{"formula": "individual Zr adatom at the Hf(0001) B-step with triangular microfacets", "xc": "r2SCAN+rVV10", "remark": "the slab's magnetism may be an artefact", "adatom energy at the step bottom relative to the terrace [eV]": -1.039}
{"formula": "α-cristobalite SiO₂(101) surface with 4.9 single silanol groups per nm²", "case": "C atom (in C3NiO3; bonded to O and Ni; one of 3 alike) of the adsorbed product of the step Ni(CO)4 → Ni(CO)3* + CO, coverage 0.61 per nm²", "xc": "PBEsol ΔSCF on r2SCAN+rVV10 geometries", "remark": "not checked against measurements; the product may have lower forms; less sure, as electrons probably drifted into a level that the hole pulls down", "BE(C 1s) − BE(C 1s of C bonded to O and Ni in gaseous Ni(CO)₄) [eV]": -1.14}
{"formula": "O vacancy with added H and F near the interface of SiO2 on Si(001) (model 2)", "case": "0.8 Å into the Si from interface 1", "xc": "r²SCAN", "remark": "one site in one model; not checked against measurements", "E_bind (free H and F atom reference, >0 = bound), q = 0 in both initial and final states [eV]": 6.99, "binding energy (positive if bound) relative to a free H atom and a free F atom (Fermi level at the VBM of Si) [eV]": 6.99, "binding energy (positive if bound) relative to a free H atom and a free F atom (Fermi level at mid-gap of Si) [eV]": 6.99, "binding energy (positive if bound) relative to a free H atom and a free F atom (Fermi level at the CBM of Si) [eV]": 6.99}
{"formula": "ligand redistribution Ti(CH₃)Cl₃(g) + AlCl₃(g) → TiCl₄(g) + Al(CH₃)Cl₂(g)", "xc": "ωB97M-V//ωB97X-D3(BJ)", "transmission coefficient κ (Eckart tunneling, highest TS, 100 °C)": 1, "transmission coefficient κ (Eckart tunneling, highest TS, 200 °C)": 1, "transmission coefficient κ (Eckart tunneling, highest TS, 300 °C)": 1, "transmission coefficient κ (Eckart tunneling, highest TS, 400 °C)": 1}
{"formula": "theta-Al2O3", "sg": "C2/m", "case": "Ni migration by the interstitial mechanism, path: the lowest for long-range travel along one line, charge +2", "xc": "HSE", "remark": "a rival form or path lies close; the supercell may bias an open shell's anisotropy; not checked against measurements", "lowest principal component of the activation elastic dipole tensor, transition state minus the orientation average of the ground state (positive if the crystal expands) [eV]": -11.2, "intermediate principal value of the saddle-point elastic dipole tensor relative to the orientation-averaged ground state (positive = expansive) [eV]": 3.6, "largest principal value of the saddle-point elastic dipole tensor relative to the orientationally averaged ground-state dipole tensor (positive for lattice expansion) [eV]": 9.6}
{"formula": "monoclinic As₂Se₃", "case": "Ag_As center, on the 4e site with 3 Se neighbours at a mean 2.42 Å", "xc": "r2SCAN+rVV10 with HSE06 band edges", "remark": "a charge may not be stable; such peaks were too low in GaN", "emission maximum assuming radiative hole capture by a center of charge -1 [eV]": 0.52}
{"formula": "β-Ga₂O₃", "sg": "C2/m, no. 12", "case": "S_O–S_O pair, charge +1, spin 1/2, on the O site with 3 Ga at a mean 1.91 Å and the O site with 3 Ga at a mean 1.91 Å, about Ci symmetry, nucleus: Ga with 5 O at 1.91 to 2.12 Å and 1 S at 2.31 Å, 2.31 Å from the atom with the most spin, mean of 2 alike", "xc": "HSE", "remark": "this charge is never the stable one; the isotropic part lacks core polarization", "A_iso(⁶⁹Ga) [MHz]": -32.7, "Ga-69 dipolar hyperfine constant A_dip (A∥ = A_iso + 2A_dip) [MHz]": 0.94}
{"formula": "HfZrO4", "sg": "P-1", "case": "Re on Zr's site, an ordered alloy", "xc": "r2SCAN with HSE06 band edges", "remark": "such peaks were too low in GaN", "emission maximum assuming radiative hole capture by a center of charge 0 [eV]": 1.68}
{"formula": "HfO2/SiO2 on Si0.75Ge0.25(001) strained to Si", "case": "O atom (bonded to 2 Si at 1.59 to 1.66 Å with an angle of 150°; 2.5 Å from the defect's centre; 1.0 Å into the amorphous SiO2 from the Si0.75Ge0.25/SiO2 interface at the channel's upper face) at an O vacancy with added F (charge -1; 0.6 Å into the amorphous SiO2 from the Si0.75Ge0.25/SiO2 interface at the channel's upper face) in a stack", "xc": "PBEsol ΔSCF on HSE06 geometries", "remark": "atoms' shifts narrowly missed their lab check; one small model of the interface; the alloy is an ordered stand-in", "O 1s core-level shift relative to the same atom in the defect-free structure [eV]": -0.41, "O 1s core-level shift in the initial-state approximation, with respect to the same atom in the absence of the defect [eV]": -0.26, "core-hole screening contribution to the O 1s shift with respect to the same atom in the absence of the defect [eV]": -0.15}
{"formula": "wurtzite CdS (P63mc) with Cl on 2.78% of the S sites (5.5×10²⁰ cm⁻³)", "case": "periodic array of neutral dopants, at the undoped r2SCAN+rVV10 lattice, no spin-orbit coupling", "xc": "TASK on r2SCAN geometries", "remark": "not checked against measurements", "number of free electrons donated by each dopant atom": 1}
{"formula": "hydroxylated monoclinic ZrO2(-111), with 4.5 bridging OH per nm²", "case": "N atom (in C16H41HfN4; bonded to 2 C and Hf; N-C 1.46 to 1.47 Å, N-Hf 2.03 Å) of reacted Hf(NEt2)4 (turned into C16H41HfN4 (with H from the slab, on O)), coverage 0.56 per nm²", "xc": "PBEsol ΔSCF on r2SCAN+rVV10 geometries", "remark": "not checked against measurements; other products may be lower", "nitrogen 1s core-electron binding-energy shift relative to N bonded to 2 C and Hf in gaseous Hf(NEt2)4 [eV]": -0.30}
{"formula": "gaseous MoCl2(NMe2)", "case": "name: dichloro(dimethylamido)molybdenum", "xc": "binary-encounter-Bethe (BEB) theory on G0W0 levels//ωB97X-D3(BJ)", "remark": "not checked against measurements", "Maxwellian electron-impact ionization rate coefficient at T_e = 2 eV [m³/s]": 7.2e-16, "Maxwellian electron-impact ionization rate coefficient at T_e = 3 eV [m³/s]": 5.3e-15, "Maxwellian electron-impact ionization rate coefficient at T_e = 5 eV [m³/s]": 3.2e-14, "Maxwellian electron-impact ionization rate coefficient at T_e = 10 eV [m³/s]": 1.6e-13}